Calculated properties

An In atom (bonded to 5 O and 1 H; to 6 O without the defect; 2.05 Å from the defect) at an O vacancy holding two H (charge +2; as one H on metal and a hydroxyl; the missing O was bonded to 1 In, 1 Ga and 2 Zn; nearest metals Ga at 1.8 Å, In at 2.1 Å, Zn at 2.4 Å, Zn at 2.5 Å and In at 3.5 Å) in amorphous InGaZnO$_{4}$ quenched at 270 K/ps was studied in LAK on r2SCAN geometries (remark: such values missed their lab check, which had only other elements; a learned potential made the glass), where its C_Q(¹¹⁵In) equals -79 MHz.